Simulation summary

| crystal | symmetry | system | method | remark | result | measured |
|---|---|---|---|---|---|---|
| Ti3ZrSi4 | No. 6 | - | WC | - | electronic DOS in a window of about ±0.2 eV centered on the Fermi energy 0.311 states/eV per atom | - |
| Al2In2S3Se | No. 6 | -0.75% biaxial strain in the (010) plane | DFT (LDA) | - | harmonic mean of the directional hole effective masses 0.495 m0 | - |
| Ti7TaSi8 | No. 47 | - | DFT (LDA) | - | electronic DOS in a window of about ±0.4 eV centered on the Fermi energy 0.591 states/eV per atom | - |
| BiNbLi2Se6 | No. 148 | at 3 GPa | DFT-r2SCAN | - | computed VBM–CBM gap 0.00 eV | - |
| BiSbBr6 | - | sheet | LAK | - | computed min. direct gap 3.113 eV | - |
| AgRbCl2 | No. 123 | - | DFT-PBE | doubtful | harmonic mean of the directional hole effective masses 0.926 m0 | - |
| wurtzite aluminum nitride | No. 186 | at 3 GPa | PW91 | - | min. optical phonon freq. at Γ (imag. as negative) 239.0 1/cm; average high-frequency dielectric constant 4.482 | AlN (P63mc) at ambient pressure: electronic permittivity = 4.6 |
| SnSiO4 | P21 | at 1.5 GPa | DFT-PBE | - | effective mass of electrons 0.53 m0 | - |